DFT results

TiCaSiGeO$_7$ (space group P1) | TPSS (remark: doubtful: it includes the strain energy of another functional's geometry) | formation enthalpy -2.66 eV atom⁻¹